Simulation summary

According to r2SCAN molecular dynamics, the recoil ejection of Ti from the surface of bare TiN(100) modified by 2:1 O-for-N replacement (5.6/nm²) (kick along the outward normal to the Ti atom, which has 1 Ti-N and 4 Ti-O bonds to the surface and is outermost, 0.71 nm² cell at 0 K, one trajectory after a recoil of 14.67 eV) has a normal translational energy En of Ti at time 79.63 fs of 1.64 eV, a normal translational energy En of Ti at time 99.28 fs of 1.30 eV and a normal translational energy En of Ti at time 121.73 fs of 1.12 eV.
At the r2SCAN molecular dynamics level, the recoil ejection of Ti from the surface of bare C54-TiSi2(001) (kick along the outward normal to the Ti atom, which has 2 Ti-Ti and 8 Ti-Si bonds to the surface and lies 0.07 Å below the highest atom, 1.57 nm² cell at 0 K, one trajectory after a recoil of 7.239 eV) shows a normal translational energy En of Ti at time 103.02 fs of 0.95 eV and a normal translational energy En of Ti at time 130.84 fs of 0.68 eV.